DFT results

Sn2Ge3Si7 (Cm) by PET-MAD-S 1.6 (machine-learned potential) → average volume per atom 22.9 Å³ per atom